Compound  Symmetry  Functional  Result
Ni4ZnAl5  P4/mmm  r2SCAN meta-GGA  n(Ni 3d) per atom summed over filled states 9.0; occupied Ni 3d band centre relative to E_F -2.52 eV; n(Zn 3d) per atom summed over filled states 9.9; occupied Zn 3d band centre relative to E_F -8.53 eV; n(Al 3p) per atom summed over filled states 2.5; occupied Al 3p band centre relative to E_F -4.76 eV
Sr2Rh4InSb3  P-4m2, tetragonal  r2SCAN meta-GGA  n(Sb 5s) per atom summed over filled states 1.6; occupied Sb 5s band centre relative to E_F -10.14 eV; n(Sb 5p) per atom summed over filled states 3.5; occupied Sb 5p band centre relative to E_F -3.68 eV
Pt2InGe  Pbcm, orthorhombic  r2SCAN meta-GGA  n(Pt 5d) per atom summed over filled states 9.0; occupied Pt 5d band centre relative to E_F -3.87 eV; n(In 5s) per atom summed over filled states 1.2; occupied In 5s band centre relative to E_F -5.94 eV; n(In 5p) per atom summed over filled states 1.9; occupied In 5p band centre relative to E_F -3.92 eV
Y(SH)S  P2_1/m, monoclinic  r2SCAN meta-GGA  n(Y 4d) per atom summed over filled states 1.7; n(H 1s) per atom summed over filled states 0.5; DOS-weighted average of E − E_VBM over occupied H 1s states -5.08 eV; n(S 3p) per atom summed over filled states 4.7; DOS-weighted average of E − E_VBM over occupied S 3p states -2.05 eV
Ni2PaTeO8  Cmmm, orthorhombic  r²SCAN+U  n(Ni 3d) per atom summed over filled states 8.1; occupied Ni 3d band centre relative to E_F -2.80 eV; n(Pa 6d) per atom summed over filled states 1.5; occupied Pa 6d band centre relative to E_F -3.76 eV; n(Pa 5f) per atom summed over filled states 1.6; occupied Pa 5f band centre relative to E_F -2.11 eV
La4Au3Ga  Pmm2  r2SCAN meta-GGA  n(Ga 4s) per atom summed over filled states 1.2; occupied Ga 4s band centre relative to E_F -5.86 eV; n(Ga 4p) per atom summed over filled states 2.2; occupied Ga 4p band centre relative to E_F -1.36 eV
K2Pd(SO4)2  P-1, triclinic  r2SCAN meta-GGA  n(O 2p) per atom summed over filled states 4.9; DOS-weighted average of E − E_VBM over occupied O 2p states -3.70 eV
MoIr5Ga4  P4/mmm, tetragonal  r2SCAN meta-GGA  n(Mo 4d) per atom summed over filled states 5.1; occupied Mo 4d band centre relative to E_F -3.22 eV; n(Ir 5d) per atom summed over filled states 8.0; occupied Ir 5d band centre relative to E_F -3.43 eV; n(Ga 4s) per atom summed over filled states 1.0; occupied Ga 4s band centre relative to E_F -8.52 eV
SrZn3(CO3)4  R32  r2SCAN meta-GGA  n(Zn 3d) per atom summed over filled states 10; DOS-weighted average of E − E_VBM over occupied Zn 3d states -4.38 eV; n(C 2p) per atom summed over filled states 1.4; DOS-weighted average of E − E_VBM over occupied C 2p states -6.56 eV; n(O 2p) per atom summed over filled states 4.9; DOS-weighted average of E − E_VBM over occupied O 2p states -3.72 eV
Pd2IrO6  Pnnm, orthorhombic  r2SCAN meta-GGA  n(Pd 4d) per atom summed over filled states 7.9; occupied Pd 4d band centre relative to E_F -4.45 eV; n(Ir 5d) per atom summed over filled states 6.5; occupied Ir 5d band centre relative to E_F -4.27 eV; n(O 2p) per atom summed over filled states 4.8; occupied O 2p band centre relative to E_F -4.65 eV
Cs3KAs2O5  Cm, monoclinic  r2SCAN meta-GGA  n(Cs 5p) per atom summed over filled states 5.9; DOS-weighted average of E − E_VBM over occupied Cs 5p states -7.83 eV; n(K 3p) per atom summed over filled states 6.0; DOS-weighted average of E − E_VBM over occupied K 3p states -13.48 eV; n(As 4s) per atom summed over filled states 1.2; DOS-weighted average of E − E_VBM over occupied As 4s states -7.27 eV
MoO3 (molybdic anhydride)  Pnma, orthorhombic  r2SCAN meta-GGA  n(Mo 4d) per atom summed over filled states 3.3; DOS-weighted average of E − E_VBM over occupied Mo 4d states -4.22 eV; n(O 2p) per atom summed over filled states 4.7; DOS-weighted average of E − E_VBM over occupied O 2p states -2.54 eV
Pd6PtCu2  P4_2/mnm, tetragonal  r2SCAN meta-GGA  n(Pd 4d) per atom summed over filled states 9.3; occupied Pd 4d band centre relative to E_F -2.64 eV; n(Pt 5d) per atom summed over filled states 9.0; occupied Pt 5d band centre relative to E_F -3.03 eV; n(Cu 3d) per atom summed over filled states 9.8; occupied Cu 3d band centre relative to E_F -2.02 eV
MgGa5  C2/m, monoclinic  r2SCAN meta-GGA  n(Ga 4s) per atom summed over filled states 1.2; occupied Ga 4s band centre relative to E_F -5.66 eV; n(Ga 4p) per atom summed over filled states 2.0; occupied Ga 4p band centre relative to E_F -3.95 eV
Rb3Dy3TeS8  R-3m, rhombohedral  r²SCAN+rVV10  n(Rb 4p) per atom summed over filled states 6.0; DOS-weighted average of E − E_VBM over occupied Rb 4p states -10.41 eV; n(Dy 5d) per atom summed over filled states 1.8; n(Te 5s) per atom summed over filled states 2.0; DOS-weighted average of E − E_VBM over occupied Te 5s states -10.84 eV; n(Te 5p) per atom summed over filled states 2.9
ZnICl  Cmmm  r²SCAN+rVV10  n(Zn 3d) per atom summed over filled states 10; DOS-weighted average of E − E_VBM over occupied Zn 3d states -5.95 eV; n(I 5p) per atom summed over filled states 5.5; DOS-weighted average of E − E_VBM over occupied I 5p states -1.37 eV; n(Cl 3p) per atom summed over filled states 5.6; DOS-weighted average of E − E_VBM over occupied Cl 3p states -2.52 eV
LaAg2Cl5  C2/c  r²SCAN+rVV10  n(Ag 4d) per atom summed over filled states 9.9; DOS-weighted average of E − E_VBM over occupied Ag 4d states -1.86 eV; n(La 5d) per atom summed over filled states 1.5; n(La 4f) per atom summed over filled states 0.2; DOS-weighted average of E − E_VBM over occupied La 4f states -2.18 eV; n(Cl 3p) per atom summed over filled states 5.5
YScRhIr  F-43m  r2SCAN meta-GGA  n(Y 4d) per atom summed over filled states 2.2; occupied Y 4d band centre relative to E_F -2.91 eV; n(Sc 3d) per atom summed over filled states 1.7; occupied Sc 3d band centre relative to E_F -2.54 eV; n(Rh 4d) per atom summed over filled states 8.4; occupied Rh 4d band centre relative to E_F -2.55 eV
Sr2GaTiO6  Fm-3m  r2SCAN meta-GGA  n(Ga 4s) per atom summed over filled states 0.4; occupied Ga 4s band centre relative to E_F -5.86 eV; n(Ga 4p) per atom summed over filled states 0.7; occupied Ga 4p band centre relative to E_F -3.71 eV; n(Ti 3d) per atom summed over filled states 2.0; occupied Ti 3d band centre relative to E_F -3.00 eV
La3YTe6  P21/c  r²SCAN+rVV10  n(Te 5p) per atom summed over filled states 4.6; DOS-weighted average of E − E_VBM over occupied Te 5p states -1.92 eV
Zr2TaNbGe2  Immm  r2SCAN meta-GGA  n(Ge 4s) per atom summed over filled states 1.3; occupied Ge 4s band centre relative to E_F -9.14 eV; n(Ge 4p) per atom summed over filled states 3.1; occupied Ge 4p band centre relative to E_F -3.01 eV
La8Al2Sn  Immm, orthorhombic  r2SCAN meta-GGA  n(Sn 5s) per atom summed over filled states 1.3; occupied Sn 5s band centre relative to E_F -7.26 eV; n(Sn 5p) per atom summed over filled states 2.8; occupied Sn 5p band centre relative to E_F -2.08 eV
BaBi2CoO2(PO4)2  P21/c  r²SCAN+U  n(Ba 5p) per atom summed over filled states 6.0; DOS-weighted average of E − E_VBM over occupied Ba 5p states -10.74 eV; n(Bi 6s) per atom summed over filled states 1.8; DOS-weighted average of E − E_VBM over occupied Bi 6s states -8.39 eV; n(Bi 6p) per atom summed over filled states 1.3; DOS-weighted average of E − E_VBM over occupied Bi 6p states -3.99 eV
Sc6TeSe5  C2/m, monoclinic  r2SCAN meta-GGA  n(Se 4p) per atom summed over filled states 4.7; occupied Se 4p band centre relative to E_F -5.29 eV
CuCoS4  P2_1/c, monoclinic  r2SCAN meta-GGA  n(Cu 3d) per atom summed over filled states 9.6; occupied Cu 3d band centre relative to E_F -2.69 eV; n(Co 3d) per atom summed over filled states 7.7; occupied Co 3d band centre relative to E_F -2.21 eV; n(S 3p) per atom summed over filled states 4.4; occupied S 3p band centre relative to E_F -4.91 eV
Sr4RhNbO8  Cmmm  r2SCAN meta-GGA  n(Rh 4d) per atom summed over filled states 7.2; DOS-weighted average of E − E_VBM over occupied Rh 4d states -2.54 eV; n(Nb 4d) per atom summed over filled states 2.7; DOS-weighted average of E − E_VBM over occupied Nb 4d states -5.20 eV; n(O 2p) per atom summed over filled states 5.1; DOS-weighted average of E − E_VBM over occupied O 2p states -3.41 eV
La2Pd3AuSb4  P-4m2, tetragonal  r2SCAN meta-GGA  n(La 5d) per atom summed over filled states 2.1; occupied La 5d band centre relative to E_F -2.60 eV; n(La 4f) per atom summed over filled states 0.2; occupied La 4f band centre relative to E_F -1.64 eV; n(Pd 4d) per atom summed over filled states 9.3; occupied Pd 4d band centre relative to E_F -3.59 eV
La2Cu3GaGe4  P-4m2  r2SCAN meta-GGA  n(Ge 4p) per atom summed over filled states 3.0; occupied Ge 4p band centre relative to E_F -3.39 eV
C4H8MnN2O6  C2/c, monoclinic  r²SCAN+U+rVV10  n(C 2p) per atom summed over filled states 2.0; DOS-weighted average of E − E_VBM over occupied C 2p states -7.14 eV; n(O 2p) per atom summed over filled states 4.8; DOS-weighted average of E − E_VBM over occupied O 2p states -4.39 eV
Sr2CoPtO6  P-1  r²SCAN+U  n(Co 3d) per atom summed over filled states 6.8; occupied Co 3d band centre relative to E_F -5.16 eV; n(Pt 5d) per atom summed over filled states 7.3; occupied Pt 5d band centre relative to E_F -4.72 eV; n(O 2p) per atom summed over filled states 5.1; occupied O 2p band centre relative to E_F -2.89 eV
La3Rh4Sn2  C2/m, monoclinic  r2SCAN meta-GGA  n(Sn 5s) per atom summed over filled states 1.3; occupied Sn 5s band centre relative to E_F -8.08 eV; n(Sn 5p) per atom summed over filled states 2.7; occupied Sn 5p band centre relative to E_F -2.95 eV
NaMgZnF6  P42nm  r2SCAN meta-GGA  n(Zn 3d) per atom summed over filled states 9.7; occupied Zn 3d band centre relative to E_F -4.37 eV; n(F 2p) per atom summed over filled states 5.7; occupied F 2p band centre relative to E_F -1.80 eV